Calculated properties

## bare (110) face of tungsten, reaction HfCp2Me2 → Hf(C5H5)2Me* + Me* (HfCp2Me2 = bis(cyclopentadienyl)dimethylhafnium) at a full inhibitor layer of trimethoxy(propyl)silane (bound by Si(nPr)(OMe)3 → SiC5H13O2* + CH2O* + ½ H2; 2.0 per nm²), slab cell with a surface area of 1.48 nm²
r2SCAN+rVV10 results
remark: an unconfirmed saddle; the inhibitors move aside, over an unknown barrier
reacting Hf···C separation at the transition state: 3.12 Å
reacting C···W separation at the transition state: 3.95 Å